Relaxed structures from a DFT study of interstitial Ti at the 90° Shockley partial in Ge (Fd-3m)

They can include metastable forms and reference structures, such as a clean host or a free molecule. Learned potentials proposed many of the starting structures, and made any amorphous part.

The defect in the dipole's cell (Ge576Ti, net moment 2 μB), relaxed in r2SCAN:
577
Lattice="19.6782 -19.7375 0.0104 21.9969 19.7375 -0.0297 0 0 16.0607" pbc="T T T"
Ge 20.504 -16.854 0.011
Ge 22.785 -16.015 0.012
Ge 15.734 -13.565 0.006
Ge 22.695 -13.557 0.009
Ge 18.053 -12.736 0.011
Ge 24.973 -12.69 0.007
Ge 11.007 -10.295 0.012
Ge 18.022 -10.27 0.008
Ge 24.949 -10.248 0.005
Ge 20.345 -9.45 0.008
Ge 20.377 -6.989 0.01
Ge 27.273 -6.992 -0.003
Ge 15.734 -6.16 0.003
Ge 22.701 -6.165 0.007
Ge 29.577 -6.192 0.017
Ge 8.613 -6.143 0.006
Ge 15.837 -3.69 0.005
Ge 22.806 -3.706 0.009
Ge 29.607 -3.748 0.014
Ge 3.83 -2.875 0.017
Ge 18.211 -2.881 0.006
Ge 25.143 -2.898 0
Ge 18.524 -0.429 0.015
Ge 25.397 -0.444 -0.009
Ge 1.13 0.417 0.025
Ge 20.859 0.417 0
Ge 35.526 2.814 -0.006
Ge 7.671 2.919 -0.005
Ge 21.148 2.87 0.008
Ge 28.112 2.872 0.029
Ge 14.355 3.018 0.019
Ge 30.59 3.618 0.03
Ge 23.494 3.705 0.007
Ge 37.827 3.708 -0.015
Ge 16.659 3.761 0.006
Ge 30.641 6.124 0.003
Ge 16.72 6.196 0.007
Ge 23.605 6.167 0.004
Ge 33.005 6.934 -0.018
Ge 19.024 7.006 0.001
Ge 25.946 6.98 0.008
Ge 25.979 9.448 -0.001
Ge 12.158 9.458 -0.014
Ge 19.047 9.453 0
Ge 14.46 10.248 0.019
Ge 21.349 10.283 -0.008
Ge 28.314 10.26 0.004
Ge 14.436 12.679 0.046
Ge 21.315 12.74 -0.013
Ge 28.29 12.739 -0.009
Ge 16.721 13.504 -0.019
Ge 23.619 13.567 -0.014
Ge 23.524 16.027 -0.017
Ge 18.896 16.831 -0.02
Ge 31.926 -3.039 0.13
Ge 3.495 -0.412 0.078
Ge 7.949 0.45 0.072
Ge 13.923 0.64 0.278
Ge 32.463 -0.709 0.677
Ge 11.604 0.649 1.307
Ge 34.782 -0.618 1.726
Ge 11.04 3.001 1.843
Ge 12.199 -6.083 1.942
Ge 12.235 -3.577 1.875
Ge 8.715 7.069 1.938
Ge 17.045 -16.853 2.014
Ge 19.339 -16.013 2.019
Ge 19.234 -13.556 2.016
Ge 26.124 -13.524 1.999
Ge 14.508 -12.792 2.014
Ge 21.537 -12.731 2.014
Ge 14.504 -10.296 2.007
Ge 21.503 -10.275 2.012
Ge 28.377 -10.246 1.984
Ge 16.843 -9.462 2.019
Ge 30.69 -9.493 2.003
Ge 9.839 -9.436 2.022
Ge 23.805 -9.441 2.014
Ge 30.683 -7.074 2.009
Ge 16.878 -6.982 2.023
Ge 23.833 -6.99 2.015
Ge 9.845 -6.925 2.01
Ge 19.224 -6.17 2.02
Ge 26.142 -6.178 2.007
Ge 5.035 -3.686 2.03
Ge 19.331 -3.703 2.026
Ge 26.231 -3.727 2.016
Ge 35.22 -3.012 1.998
Ge 21.681 -2.875 2.018
Ge 28.538 -2.926 2.033
Ge 7.357 -2.825 2.042
Ge 14.681 -2.818 1.99
Ge 28.731 -0.464 2.02
Ge 21.937 -0.417 2.023
Ge 17.492 0.419 2.044
Ge 24.293 0.424 2.002
Ge 39.376 0.422 1.975
Ge 4.263 2.889 2.013
Ge 17.717 2.875 2.018
Ge 24.631 2.876 2.019
Ge 34.188 3.535 1.984
Ge 20.037 3.705 2.017
Ge 6.507 3.771 1.98
Ge 13.27 3.897 2
Ge 34.163 6.056 1.988
Ge 20.143 6.162 2.009
Ge 27.107 6.159 2.024
Ge 13.297 6.302 2.011
Ge 29.477 6.924 2.042
Ge 15.609 7.028 2.014
Ge 22.461 6.997 2.009
Ge 29.506 9.43 2.011
Ge 15.613 9.454 2.021
Ge 22.498 9.459 2.004
Ge 17.904 10.277 2.007
Ge 24.819 10.285 2.003
Ge 17.868 12.721 2.001
Ge 24.795 12.751 1.998
Ge 20.154 13.554 1.996
Ge 27.116 13.582 1.999
Ge 20.056 16.005 1.985
Ge 22.333 16.849 1.987
Ge 22.022 19.311 1.995
Ge 32.976 -6.297 2.095
Ge 32.964 -3.876 2.146
Ge 15.177 -0.386 2.088
Ge 4.668 0.437 2.086
Ge 31.74 2.722 2.088
Ge 27.011 3.689 2.057
Ge 7.083 -0.354 2.196
Ge 31.099 0.282 2.45
Ge 11.742 -0.357 3.611
Ge 35.785 0.36 3.815
Ge 11.133 -2.765 3.911
Ge 38.192 -0.437 3.923
Ge 9.884 3.855 3.863
Ge 9.871 6.278 3.923
Ge 20.511 -16.849 4.027
Ge 22.79 -16.008 4.03
Ge 15.73 -13.581 4.017
Ge 22.69 -13.558 4.023
Ge 18.05 -12.748 4.021
Ge 24.977 -12.727 4.018
Ge 11.006 -10.303 4.024
Ge 18.023 -10.282 4.021
Ge 24.938 -10.284 4.018
Ge 20.345 -9.459 4.021
Ge 27.231 -9.467 4.001
Ge 13.336 -9.429 4.007
Ge 20.379 -6.997 4.022
Ge 27.232 -7.041 4.014
Ge 13.352 -6.924 3.985
Ge 29.541 -6.307 4.014
Ge 22.699 -6.166 4.022
Ge 8.683 -6.053 4.029
Ge 15.715 -6.131 4.028
Ge 29.558 -3.9 4.026
Ge 36.338 -3.77 4.03
Ge 22.803 -3.709 4.023
Ge 15.79 -3.65 4.038
Ge 8.672 -3.531 4.023
Ge 3.802 -2.885 4.027
Ge 18.185 -2.866 4.036
Ge 25.126 -2.887 4.02
Ge 3.476 -0.421 4.035
Ge 25.357 -0.428 4.014
Ge 1.149 0.426 4.008
Ge 27.678 0.385 4.018
Ge 35.492 2.826 3.973
Ge 14.291 2.906 3.984
Ge 21.15 2.874 4.028
Ge 7.618 3.018 4.015
Ge 16.606 3.703 4.02
Ge 23.494 3.71 4.025
Ge 37.813 3.688 3.983
Ge 16.699 6.155 4.018
Ge 23.611 6.177 4.017
Ge 32.999 6.924 4.005
Ge 19.007 6.98 4.015
Ge 25.95 7.006 4.022
Ge 12.159 7.071 4.016
Ge 19.038 9.432 4.009
Ge 12.153 9.489 4.021
Ge 25.994 9.479 4.013
Ge 14.47 10.233 4.036
Ge 21.339 10.271 4.011
Ge 28.338 10.301 4.01
Ge 21.308 12.728 4.004
Ge 28.338 12.797 4.002
Ge 16.721 13.523 4.016
Ge 23.609 13.557 4.003
Ge 23.506 16.014 3.994
Ge 18.906 16.847 3.989
Ge 18.486 -0.412 4.101
Ge 14.036 0.444 4.069
Ge 20.85 0.419 4.06
Ge 28.161 2.816 4.06
Ge 30.609 3.552 4.119
Ge 30.648 6.067 4.065
Ge 14.456 12.653 4.065
Ge 31.793 -3.019 4.158
Ge 8.047 0.629 4.301
Ge 31.208 -0.682 4.764
Ge 10.357 0.64 5.343
Ge 28.914 -0.649 5.831
Ge 34.922 -0.453 5.925
Ge 39.353 0.412 5.938
Ge 10.918 2.982 5.872
Ge 17.018 -16.863 6.027
Ge 19.32 -16.027 6.034
Ge 19.224 -13.567 6.033
Ge 26.121 -13.51 6.041
Ge 14.554 -12.74 6.024
Ge 21.528 -12.742 6.033
Ge 14.528 -10.262 6.012
Ge 21.492 -10.285 6.032
Ge 28.385 -10.259 6.004
Ge 23.796 -9.458 6.025
Ge 30.684 -9.462 6.037
Ge 9.837 -9.442 6.033
Ge 16.862 -9.446 6.026
Ge 16.893 -6.977 6.025
Ge 23.817 -7.011 6.031
Ge 30.68 -7.042 6.044
Ge 9.845 -6.936 6.032
Ge 19.236 -6.167 6.029
Ge 26.122 -6.207 6.024
Ge 12.194 -6.091 6.01
Ge 26.18 -3.771 6.034
Ge 5.016 -3.707 6.025
Ge 19.346 -3.706 6.031
Ge 12.223 -3.588 5.987
Ge 28.482 -3.031 6.02
Ge 21.693 -2.874 6.033
Ge 35.173 -2.924 6.012
Ge 7.318 -2.82 6.019
Ge 21.982 -0.421 6.048
Ge 24.315 0.424 6.036
Ge 4.267 2.901 6.028
Ge 17.7 2.87 6.036
Ge 24.629 2.877 6.032
Ge 13.229 3.741 6.001
Ge 20.028 3.699 6.033
Ge 27.001 3.694 6.039
Ge 34.315 3.667 6.015
Ge 6.517 3.793 6.044
Ge 34.232 6.143 6.008
Ge 13.264 6.186 6.008
Ge 20.137 6.161 6.026
Ge 27.105 6.163 6.027
Ge 8.731 7.046 5.958
Ge 15.576 6.975 6.024
Ge 22.459 6.99 6.025
Ge 29.463 6.96 6.037
Ge 15.601 9.409 6.033
Ge 22.495 9.452 6.019
Ge 29.498 9.451 6.019
Ge 17.896 10.244 6.016
Ge 24.814 10.279 6.021
Ge 17.874 12.687 6.007
Ge 24.786 12.743 6.012
Ge 20.151 13.556 6.008
Ge 27.106 13.566 6.008
Ge 20.066 16.014 5.999
Ge 22.344 16.854 6.002
Ge 22.04 19.32 5.979
Ge 32.983 -6.28 6.07
Ge 32.958 -3.858 6.11
Ge 14.636 -2.816 6.072
Ge 6.801 -0.383 6.13
Ge 4.497 0.433 6.068
Ge 17.318 0.426 6.112
Ge 31.994 2.794 6.113
Ge 14.892 -0.348 6.212
Ge 32.652 0.387 6.373
Ge 10.227 -0.389 7.623
Ge 10.852 -2.801 7.917
Ge 27.924 0.35 7.906
Ge 36.038 0.376 7.922
Ge 9.887 3.842 7.914
Ge 20.501 -16.854 8.045
Ge 22.783 -16.016 8.044
Ge 15.735 -13.564 8.038
Ge 22.694 -13.558 8.041
Ge 18.053 -12.736 8.042
Ge 24.973 -12.692 8.039
Ge 11.009 -10.294 8.042
Ge 18.023 -10.268 8.04
Ge 24.948 -10.25 8.037
Ge 13.346 -9.453 8.022
Ge 20.345 -9.449 8.04
Ge 27.249 -9.432 8.012
Ge 13.38 -6.964 8.001
Ge 20.378 -6.986 8.043
Ge 27.271 -6.993 8.031
Ge 15.736 -6.158 8.035
Ge 22.703 -6.161 8.041
Ge 8.613 -6.142 8.037
Ge 36.338 -3.801 7.989
Ge 8.529 -3.666 8.027
Ge 15.839 -3.689 8.038
Ge 22.81 -3.7 8.046
Ge 3.829 -2.874 8.049
Ge 18.214 -2.879 8.041
Ge 25.142 -2.875 8.041
Ge 25.51 -0.428 7.985
Ge 38.343 -0.436 7.979
Ge 20.872 0.416 8.044
Ge 28.201 2.817 8.001
Ge 35.525 2.816 8.023
Ge 7.67 2.919 8.027
Ge 21.152 2.87 8.04
Ge 30.615 3.594 8.041
Ge 23.498 3.703 8.042
Ge 37.825 3.707 8.019
Ge 16.656 3.762 8.039
Ge 30.648 6.094 8.027
Ge 16.718 6.197 8.038
Ge 23.607 6.165 8.034
Ge 9.863 6.263 7.968
Ge 32.998 6.938 8.011
Ge 12.161 7.037 8.01
Ge 19.021 7.008 8.033
Ge 25.947 6.981 8.037
Ge 25.98 9.449 8.028
Ge 12.157 9.458 8.017
Ge 19.045 9.455 8.031
Ge 14.467 10.228 8.036
Ge 21.348 10.285 8.025
Ge 28.314 10.263 8.03
Ge 21.314 12.742 8.019
Ge 28.29 12.741 8.02
Ge 16.725 13.501 8.004
Ge 23.617 13.571 8.02
Ge 23.522 16.03 8.016
Ge 18.904 16.834 8.001
Ge 29.58 -6.197 8.051
Ge 29.616 -3.753 8.061
Ge 31.933 -3.009 8.148
Ge 3.491 -0.411 8.113
Ge 18.532 -0.427 8.053
Ge 1.123 0.417 8.063
Ge 7.948 0.45 8.103
Ge 14.353 3.018 8.05
Ge 14.448 12.651 8.053
Ge 13.921 0.64 8.31
Ge 32.509 -0.66 8.603
Ge 11.602 0.649 9.339
Ge 34.777 -0.647 9.738
Ge 12.235 -3.576 9.906
Ge 11.039 3.001 9.874
Ge 17.039 -16.855 10.049
Ge 19.233 -13.556 10.048
Ge 26.123 -13.525 10.031
Ge 14.505 -12.792 10.044
Ge 21.537 -12.729 10.046
Ge 14.504 -10.296 10.039
Ge 21.506 -10.271 10.044
Ge 28.376 -10.247 10.016
Ge 30.688 -9.493 10.035
Ge 23.809 -9.434 10.046
Ge 30.684 -7.074 10.045
Ge 23.842 -6.981 10.046
Ge 9.845 -6.925 10.04
Ge 26.153 -6.159 10.04
Ge 12.199 -6.082 9.973
Ge 26.257 -3.704 10.048
Ge 35.241 -3.031 10.014
Ge 14.681 -2.816 10.021
Ge 21.993 -0.418 10.048
Ge 28.815 -0.431 10.028
Ge 24.377 0.408 10.017
Ge 39.355 0.417 10.019
Ge 4.263 2.888 10.045
Ge 17.717 2.878 10.05
Ge 24.659 2.864 10.036
Ge 34.172 3.537 10.015
Ge 20.037 3.706 10.047
Ge 27.048 3.655 10.034
Ge 6.507 3.771 10.012
Ge 13.268 3.897 10.031
Ge 27.124 6.135 10.031
Ge 34.162 6.057 10.014
Ge 20.143 6.163 10.04
Ge 13.296 6.302 10.043
Ge 29.485 6.932 10.05
Ge 15.607 7.03 10.046
Ge 22.462 6.997 10.038
Ge 8.714 7.069 9.97
Ge 29.505 9.433 10.035
Ge 22.497 9.459 10.034
Ge 17.902 10.28 10.037
Ge 24.819 10.283 10.033
Ge 17.865 12.723 10.032
Ge 24.794 12.75 10.029
Ge 20.151 13.557 10.027
Ge 27.115 13.581 10.029
Ge 20.051 16.007 10.016
Ge 22.328 16.85 10.02
Ge 22.008 19.311 10.034
Ge 19.335 -16.014 10.054
Ge 16.843 -9.461 10.05
Ge 9.838 -9.435 10.051
Ge 16.881 -6.981 10.055
Ge 32.991 -6.337 10.09
Ge 19.227 -6.168 10.053
Ge 33.006 -3.935 10.112
Ge 5.033 -3.687 10.062
Ge 19.338 -3.7 10.06
Ge 21.69 -2.872 10.054
Ge 28.572 -2.897 10.08
Ge 7.355 -2.825 10.073
Ge 15.177 -0.385 10.119
Ge 4.667 0.437 10.119
Ge 17.492 0.422 10.076
Ge 31.718 2.773 10.097
Ge 15.612 9.455 10.051
Ge 7.082 -0.354 10.228
Ge 31.145 0.361 10.279
Ge 11.741 -0.357 11.641
Ge 11.132 -2.765 11.941
Ge 35.724 0.336 11.858
Ge 9.884 3.855 11.894
Ge 15.723 -13.588 12.047
Ge 24.978 -12.722 12.049
Ge 24.944 -10.277 12.049
Ge 27.235 -9.455 12.032
Ge 13.335 -9.429 12.036
Ge 27.245 -7.025 12.046
Ge 13.353 -6.923 12.015
Ge 29.549 -6.277 12.048
Ge 38.154 -0.441 11.969
Ge 1.144 0.426 12.041
Ge 35.47 2.81 12.001
Ge 14.291 2.908 12.014
Ge 7.619 3.017 12.046
Ge 23.508 3.702 12.039
Ge 37.797 3.679 12.017
Ge 23.617 6.169 12.04
Ge 9.871 6.278 11.953
Ge 32.995 6.924 12.031
Ge 19.006 6.983 12.046
Ge 25.961 6.984 12.036
Ge 12.158 7.071 12.047
Ge 19.035 9.435 12.04
Ge 25.999 9.464 12.036
Ge 21.338 10.271 12.042
Ge 28.338 10.297 12.037
Ge 21.304 12.729 12.036
Ge 28.338 12.794 12.032
Ge 16.718 13.52 12.05
Ge 23.606 13.555 12.034
Ge 23.501 16.013 12.026
Ge 18.9 16.847 12.023
Ge 20.512 -16.849 12.059
Ge 22.791 -16.006 12.061
Ge 22.692 -13.555 12.054
Ge 18.045 -12.751 12.052
Ge 11.007 -10.303 12.053
Ge 18.023 -10.283 12.052
Ge 20.347 -9.457 12.052
Ge 20.386 -6.995 12.053
Ge 22.708 -6.159 12.054
Ge 8.683 -6.055 12.059
Ge 15.715 -6.131 12.059
Ge 29.603 -3.866 12.07
Ge 36.335 -3.774 12.062
Ge 22.825 -3.702 12.055
Ge 15.791 -3.649 12.068
Ge 8.671 -3.533 12.053
Ge 31.886 -3.082 12.102
Ge 3.799 -2.886 12.059
Ge 18.186 -2.865 12.065
Ge 25.152 -2.871 12.056
Ge 3.472 -0.422 12.066
Ge 18.5 -0.412 12.124
Ge 25.438 -0.42 12.056
Ge 14.035 0.445 12.097
Ge 20.871 0.417 12.075
Ge 27.785 0.365 12.09
Ge 28.159 2.81 12.071
Ge 21.161 2.872 12.051
Ge 30.583 3.589 12.121
Ge 16.605 3.708 12.052
Ge 30.641 6.088 12.081
Ge 16.698 6.161 12.051
Ge 12.152 9.489 12.052
Ge 14.468 10.236 12.068
Ge 14.452 12.655 12.092
Ge 8.049 0.629 12.331
Ge 31.368 -0.737 12.454
Ge 10.359 0.64 13.374
Ge 29.286 -0.5 13.844
Ge 10.92 2.982 13.902
Ge 14.521 -10.272 14.041
Ge 28.385 -10.257 14.033
Ge 12.193 -6.091 14.039
Ge 12.222 -3.588 14.016
Ge 28.577 -2.869 14.044
Ge 7.318 -2.822 14.049
Ge 34.863 -0.458 14.007
Ge 24.319 0.426 14.045
Ge 39.34 0.408 13.969
Ge 13.23 3.742 14.031
Ge 34.214 6.119 14.034
Ge 13.265 6.187 14.038
Ge 8.731 7.048 13.988
Ge 22.464 6.986 14.049
Ge 22.497 9.448 14.046
Ge 17.895 10.246 14.049
Ge 24.818 10.269 14.045
Ge 17.868 12.689 14.042
Ge 24.788 12.736 14.038
Ge 20.147 13.555 14.041
Ge 27.107 13.562 14.038
Ge 20.057 16.013 14.034
Ge 22.338 16.853 14.035
Ge 22.032 19.319 14.011
Ge 17.017 -16.864 14.055
Ge 19.32 -16.025 14.063
Ge 19.226 -13.564 14.063
Ge 26.122 -13.509 14.07
Ge 14.542 -12.756 14.053
Ge 21.532 -12.734 14.063
Ge 21.502 -10.274 14.062
Ge 16.857 -9.453 14.055
Ge 30.684 -9.459 14.067
Ge 9.837 -9.444 14.062
Ge 23.808 -9.438 14.055
Ge 16.891 -6.981 14.054
Ge 23.844 -6.983 14.06
Ge 30.679 -7.039 14.073
Ge 9.844 -6.938 14.062
Ge 32.982 -6.278 14.107
Ge 19.234 -6.17 14.057
Ge 26.155 -6.157 14.054
Ge 32.965 -3.86 14.132
Ge 5.016 -3.709 14.055
Ge 19.346 -3.708 14.058
Ge 26.271 -3.705 14.055
Ge 21.694 -2.875 14.057
Ge 35.175 -2.925 14.053
Ge 14.635 -2.815 14.101
Ge 21.985 -0.422 14.072
Ge 4.501 0.434 14.095
Ge 17.321 0.427 14.133
Ge 31.936 2.783 14.09
Ge 4.269 2.901 14.057
Ge 17.703 2.871 14.063
Ge 24.627 2.878 14.059
Ge 34.288 3.63 14.053
Ge 20.034 3.698 14.055
Ge 26.998 3.686 14.053
Ge 6.519 3.794 14.074
Ge 20.141 6.159 14.053
Ge 27.099 6.156 14.058
Ge 15.574 6.984 14.06
Ge 29.453 6.961 14.058
Ge 15.595 9.423 14.072
Ge 29.496 9.452 14.052
Ge 6.803 -0.384 14.159
Ge 14.894 -0.347 14.237
Ge 32.51 0.323 14.336
Ge 10.228 -0.389 15.652
Ge 10.853 -2.802 15.947
Ti 30.297 0.937 15.921
Ge 9.888 3.842 15.944
Ge 27.25 -9.431 16.04
Ge 13.379 -6.966 16.03
Ge 36.324 -3.798 16.036
Ge 38.337 -0.44 16.015
Ge 27.748 0.372 15.992
Ge 36.03 0.381 15.958
Ge 9.864 6.264 15.997
Ge 12.162 7.037 16.04
Ge 13.345 -9.455 16.052
Ge 8.529 -3.666 16.057
